{"compound": "a-In-Ga-O (cation ratio In:Ga = 3:1)", "system": "In atom (bonded to 5 O; to 6 O without the defect; 2.57 Å from the defect) at an O vacancy (charge 0; the missing O was bonded to 3 In; nearest metals In at 1.6 Å, In at 2.2 Å, In at 2.6 Å, In at 2.8 Å and Ga at 3.0 Å)", "method": "HSE06 on r²SCAN geometries", "remark": "such values missed their lab check, which had only other elements; a learned potential made the glass", "indium-115 quadrupolar coupling C_Q [MHz]": 257}
{"compound": "SiH3SiH2 adsorbed on Ni/Si-terminated NiSi(111) precovered with 0.6 iPr-dad per nm²", "system": "1.54 nm² cell, iPr-dad: 1,4-diisopropyl-1,4-diazabutadiene", "method": "rev-vdW-DF2", "remark": "this method missed its lab check on clean surfaces; the clean surface's cell may differ in width", "coverage-induced change in adsorption energy from the clean surface (positive if weaker) [eV]": -0.06}
{"compound": "cation-codoped polar orthorhombic ZrO2 containing Sc (12.5% of cation sites) and W (6.25% of cation sites)", "system": "zero external stress, single Zr26Sc4W2O64 SQS cell, concerted ferroelectric switching by O migration across the cation layers via Pbcm", "method": "r²SCAN+rVV10", "V/N_cation at the transition state [Å³]": 32.74, "calculated VBM–CBM gap (at the transition state) [eV]": 2.45}
{"compound": "β-Si3N4(0001) (6.0 NH2/nm², 6.0 NH/nm²)", "system": "C atom (in a molecule with no bond to the surface; bonded to 3 H and Hf) of intact adsorbed Hf(MeCp)2Me(OMe), coverage 0.67 × 10¹⁴ cm⁻²", "method": "r²SCAN ΔSCF on r²SCAN+rVV10 geometries", "remark": "its lab check passed, but had no case like this", "BE(C 1s) relative to E_vac of the surface prior to adsorption (single-line experimental calibration) [eV]": 287.26}